Simulation summary

Al3GaN4 in P-43m, No. 215, substitutional Mg impurity at the Ga site (MgGa), growth conditions giving the lowest defect formation energy by r2SCAN with HSE06 band edges (remark: further charges may be stable) => formation energy at the VBM for charge state 0 2.16 eV, formation energy at the VBM for charge state -1 3.29 eV
MoGdO4Cl in C2/m, No. 12, (100) face, terminated by O over Cl and Mo by r2SCAN meta-GGA => surface energy γ 0.50 J/m2
zinc blende CdTe, Te-vacancy-assisted migration of Te-site Cl, q=+3 by HSE06 hybrid DFT (remark: The guest and the vacancy have formal charges of one sign, so they may repel, and be kept together only by the definition; The lowest form's or the saddle's largest moves, in the smaller cell and then in HSE06, add up to over 0.8 Å, so HSE06's value is less sure; this method missed its lab check) => 3D migration barrier 1.09 eV
Cu2SrO4 in I41/a, No. 88, (110) face, terminated by a half-occupied layer of Cu over O, from the bulk band edges by r2SCAN meta-GGA => E_vac − E_CBM 4.60 eV